DFT results

* amorphous InGaZnO₄ quenched at 270 K/ps, O atom (bonded to 2 In and 1 Ga; 3.33 Å from the defect) at an O vacancy holding two H (charge +2; as one H on metal and a hydroxyl; the missing O was bonded to 2 In and 2 Ga; nearest metals Ga at 1.8 Å, In at 2.0 Å, Ga at 2.4 Å, In at 2.6 Å and In at 3.7 Å): HSE06 on r²SCAN geometries (remark: such values missed their lab check; a learned potential made the glass) ¹⁷O quadrupolar coupling constant C_Q 6.39 MHz
* bare Cu(111), reaction HfCp(NMe2)3 → Hf(C5H5)(NMe2)2* + NMe2* (HfCp(NMe2)3 = (cyclopentadienyl)tris(dimethylamido)hafnium) at a full inhibitor layer of trichloro(propyl)silane (bound by Si(nPr)Cl3 → SiC3H7Cl2* + Cl*; 2.0 per nm²), 1.48 nm² cell: rev-vdW-DF2//r²SCAN+rVV10 (remark: not checked against measurements; a product has no bond to the surface, and might desorb; other bonds change too; the inhibitors move aside, over an unknown barrier) energy change of reaction from isolated reactants to adsorbed products -0.16 eV
* α-quartz SiO2(0001) with 9.7 F per nm², surface F atom (bonded to Si; 0.9 Å below the surface's top heavy atom; one of 7 alike): r²SCAN ΔSCF on r²SCAN+rVV10 geometries (remark: its lab check passed, but had no case like this) F 1s core-electron binding energy (CEBE) relative to vacuum after calibration to a single measured line 693.49 eV
* gas-phase reaction Zn(SiMe3)Cl → ZnCl + SiMe3: a collision-limit estimate on ωB97M(2)//PBE0-D3(BJ) (remark: not checked against measurements) log10 of an upper bound on the high-pressure rate constant in s⁻¹ at 200 °C -15.4, log10 of an upper bound on the high-pressure rate constant in s⁻¹ at 300 °C -9.5, log10 of an upper bound on the high-pressure rate constant in s⁻¹ at 400 °C -5.3